Simulation summary

The reaction SbCl3(g) → SbCl2* + Cl* (dissociative adsorption; SbCl2 goes to the Si rest atom and Cl to the Si adatom) at an adatom and the nearest rest atom (bare Si and bare Si) on clean Si(111)-2×2 adatom surface (1.54 nm² cell) was studied in HSE06-D3(BJ)//r2SCAN+rVV10 (remark: r2SCAN+rVV10 missed its lab check on barriers), where its activation barrier (from the adsorbed state) equals -0.08 eV, its transition-state energy (relative to the separated reactants) equals -1.11 eV and its overall barrier (largest rise from any state to a later one) equals 0.00 eV. An Y vacancy next to a H interstitial defect (V_Y–H_i) in cubic Y2O3 (space group Ia-3, cubic) (charge -1, spin 1/2, on the Y site with 6 O at a mean 2.28 Å, about C1 symmetry, nucleus: O with 3 Y at 2.29 to 2.39 Å, with the most spin) was studied in HSE06 hybrid DFT (remark: this charge is never the stable one), where its isotropic ¹⁷O hyperfine coupling a equals -42.3 MHz, its axial ¹⁷O hyperfine coupling b (A∥ = a + 2b) equals -127 MHz, its quadrupole coupling eQVzz/h of ¹⁷O equals -15.3 MHz, its field-gradient asymmetry η equals 0.04, its net spin on the atom (in its Voronoi cell) equals 0.883 electrons and its net s spin on the atom (in its PAW sphere) equals 0.012 electrons.